DFT results

PET-MAD-S 1.6 (machine-learned potential) gives YSc3Al2N6 (No. 6) a formation energy of -1.77 eV per atom.
SevenNet-0 (machine-learned potential) predicts that ScTaMnCo (No. 99) has a formation energy of -0.27 eV per atom.
PBE+D3(BJ) predicts that a sheet of TaSnS4 (P2/m) (1 layer) has a formation energy of -0.69 eV per atom.
PBE+D4 predicts that rhombohedral Bi2Se3 has a formation energy of -0.40 eV per atom. Experiment gives it a formation enthalpy of -0.2906 eV/atom (298 K).
MACE-MPA-0 (machine-learned potential) gives Cs2Al2As2O7 (No. 44) a formation energy of -2.27 eV per atom.
MACE-MPA-0 (machine-learned potential) predicts that CdHgZnTe3 (No. 156) has a formation energy of -0.37 eV per atom.
optB88-vdW predicts that alpha-LaC2 (remark: doubtful: it includes the strain energy of another functional's geometry) has a formation energy of -0.29 eV per atom. In the lab, it shows a formation enthalpy of -17 kcal/mol, or -0.246 eV/atom (298 K).
SevenNet-l3i5 (machine-learned potential) gives Hg3ZnS4 (No. 38) a formation energy of -0.29 eV per atom.
MACE-MPA-0 (machine-learned potential) gives MgCd3O4 (No. 221) a formation energy of -1.49 eV per atom.
PET-OMAD-S+D3(BJ) (machine-learned potential) predicts that Bi4Sb4Se3S3Te6 (No. 6) has a formation energy of -0.29 eV per atom.
MS2 gives rock salt SnSe (No. 225) a formation energy of -0.41 eV per atom. In experiments on SnSe (Pnma), the formation enthalpy is -21.7 kcal/mol (298 K, hot-zone calorimetry).
PBE predicts that AuAsO3 (C2/c) (remark: doubtful) has a formation energy of -0.68 eV per atom.